Simulation summary

Task: estimate the r2SCAN result for the (301) surface plane of CaPd₉Hg₂ [#69].
Answer: surface energy 1.14 J m⁻²

Task: estimate the HSE06 result for K₂Cu₂Pt₃S₈ [#12].
Answer: calculated direct band gap 1.71 eV and bandgap calculated with spin–orbit coupling (SOC) 1.25 eV

Task: estimate the r2SCAN result for WMnIr₂ [#51].
Answer: shear modulus μ 125 GPa and Young's modulus E 323 GPa

Task: estimate the r2SCAN result for Ba₄CrGeS₈ [#26] (remark: the magnetic order is undecided).
Answer: net magnetization 0.14 μB per atom